Simulation summary

Q: What does DFT-LDA give for In5AlP4As2 (space group P3m1, trigonal) (remark: doubtful: the gap is so narrow that the bands may be inverted)?
A: The mean electron effective mass is 0.03 electron masses.

Q: What does r²SCAN give for SnSi3O8 (space group Immm) (on the lattice of SnGe3O8)?
A: The mean distance to the nearest neighbour is 1.861 Å and the mean distance from the Si site to its 6 nearest neighbours is 1.890 Å.